At the r²SCAN level, FeCo₃ [Pm3̄m] shows a mean atomic volume of 11 A^3/atom.